DFT results

| compound | space group | case | functional | result |
|---|---|---|---|---|
| ErCuPb | P6_3mc | - | PBEsol | unit cell dimension a 4.549 Å; c lattice constant 7.325 Å; theoretical density 11.08 g/cm³; average nearest-neighbor distance 2.786 Å; closest atom–atom distance 2.705 Å |
| Ca2MgCu3Sn4 | C222 | Hf substitutional on Ca (Hf_Ca), 1 out of 6 | HSE06 | DOS near EF (about ±0.4 eV) 0.245 states/eV per atom |
| SrCa5Zn4(110) surface | P4/mmm | 5.2 Å slab | PBEsol | electron work function 2.91 eV |
| HfGaAl2 | I4/mmm | Cd substitutional on Al (Cd_Al), 1 out of 18 | r²SCAN+SOC | DOS near EF (about ±0.4 eV) 0.306 states/eV per atom |
| Heusler FeCo2Ge | Fm-3m | - | optB88-vdW | DOS near EF (about ±0.4 eV) 1.206 states/eV per atom; maximum local spin moment 2.755 μB |
| VCdI4 | - | neutral V vacancy in a sheet, 36-atom cell, from the pure elements | PBEsol | ΔEf 0.44 eV |
| Ba2NiSi3 | P-62m | Ge substitutional on Si (Ge_Si) (site 1 of 2), 1 out of 18 | HSE06 | DOS near EF (about ±0.4 eV) 0.280 states/eV per atom |
| Ca3MnN4 | Pmn2_1 | Sc substitutional on Ca (Sc_Ca) (site 1 of 2), 1 out of 12 | r²SCAN | unit cell dimension a 7.293 Å; unit-cell parameter b 6.511 Å; c lattice constant 5.118 Å; average distance from the dopant site to its 5 nearest neighbors 2.258 Å; change in cell volume per atom -1.619 % |